Calculations on a free-standing (110) slab of monoclinic (P21/c) Hf0.5Zr0.5O2 with 8 cation layers (alternating planes of hafnium and zirconium, uptake of 3 HF per 38 Å² cell on each face) with r2SCAN+rVV10 (remark: not checked against measurements; sensitive to the arrangement of H) yield a ⟨q_Bader⟩ of cations in cation layer 1 (numbered from the higher-E_vac side) of 2.71 e, a ⟨q_Bader⟩ of cations in cation layer 2 (numbered from the higher-E_vac side) of 2.68 e, a ⟨q_Bader⟩ of cations in cation layer 3 (numbered from the higher-E_vac side) of 2.67 e, a ⟨q_Bader⟩ of cations in cation layer 4 (numbered from the higher-E_vac side) of 2.67 e, a ⟨q_Bader⟩ of cations in cation layer 5 (numbered from the higher-E_vac side) of 2.67 e and a ⟨q_Bader⟩ of cations in cation layer 6 (numbered from the higher-E_vac side) of 2.66 e.